- MgZnCdGe3As6 [P1]: DFT-PBEsol bulk modulus 60 GPa
- Al3NiCoRu [P4mm]: hybrid DFT (HSE06) bulk modulus 194 GPa